{"formula": "amorphous InGaZnO4 slab bearing 6.9 OH per square nanometer of surface", "case": "band of the Al-O stretch of OH bonded to Al, Ga and In (mixed with the Ga-O stretch of O bonded to Al, Ga and In; 2 modes per cell) at the reacting site after the step O-H* + O-AlMe2* → (O)2AlMe* + CH4 (earlier: AlMe3 monomer binds at O-H and loses Me as CH4), cell covering 1.2 square nanometres", "xc": "r²SCAN+rVV10", "remark": "such values missed their lab check in r2SCAN+rVV10; one small patch, and a learned potential made the glass; noisy force constants; the product may have lower forms", "intensity-weighted mean harmonic frequency [1/cm]": 598}